Crystal  Space group  Case  Functional  Remark  Result
Cu$_3$AsS$_4$  P$\bar{4}$3m  -  HISS  doubtful: the result may owe much to the strain of another method's geometry  DOS within ~0.4 eV of E$_F$ 0.100 states/eV per atom
Mn$_2$Rh$_3$Ge  P$\bar{3}$m1  (11$\bar{2}$0) surface plane, 8.5 Å film  WC  doubtful: it includes the strain energy of another functional's geometry  surface energy γ 2.1 J/m²
V$_2$Se$_3$  Cm  (010) surface plane, 5.2 Å film  r2SCAN  doubtful: the cells may be in different spin or electronic states, so their differences needn't come from the stated change  DOS within ~0.2 eV of E$_F$ 0.263 states/eV per atom
Ga5P4Sb  I-4  (100) surface, 17.6 Å film  r²SCAN+D3(BJ)  doubtful: it includes the strain energy of another functional's geometry  surface energy γ 1.3 J/m²
MnPt$_3$Sb$_8$  R$\bar{3}$  neutral antimony vacancy ($\mathrm{V_{Sb}}$) (next to 3 Pt and 1 Sb), 24-atom cell  PBEsol  not the ground state  DOS within ~0.4 eV of E$_F$ 0.469 states/eV per atom; spin polarization near the Fermi level -25.64 %; total spin moment m$_s$ of the cell 5.707 μ_B; largest on-site spin moment 2.915 μ_B
IrCo$_2$Al  P4/mmm  -  MACE-MPA-0 (machine-learned potential)  doubtful: it relaxed to a cell whose proportions differ from the given one's by over 8%  lowest zone-centre optic mode frequency (negative when imaginary) 123.0 1/cm
Al$_3$B$_2$P$_4$As  Cm  -  PBEsol  -  B$_0$ 103 GPa
Sc$_4$AuGa$_3$  P4/mmm  (110) surface plane, 7.1 Å film  HSE06  doubtful: it includes the strain energy of another functional's geometry  surface energy γ 1.2 J/m²